PBEsol+DMFT gives a HfNb2TiO8(100) slab (space group Cmm2) (film 10.1 angstroms in thickness) a largest persistent d-electron local moment in the paramagnet of 0.675 μ_B and a largest instantaneous d-shell magnetic moment of 1.476 μ_B.
DFT-r2SCAN predicts that a Mn-for-Ti substitution (Mn(Ti)) (4-fold site) in BaTi4O6 (space group P4/mmm) (1 out of 12) has an electronic DOS in a window of about ±0.4 eV centered on the Fermi energy of 0.337 states/eV per atom, a degree of spin polarisation around EF of -12.13 %, a M_tot per cell of 1.164 μ_B and a maximum local spin moment of 2.204 μ_B.
DFT-HSE06 gives Sc2AlNbO7 (space group Cm) an a-axis length of 6.354 Å, a unit-cell parameter b of 8.886 Å and a c of 5.156 Å.
DFT-r2SCAN gives a GaAl4P2As3(100) slab (space group Imm2) (film 5.9 angstroms in thickness) a specific surface energy of 0.95 J m⁻².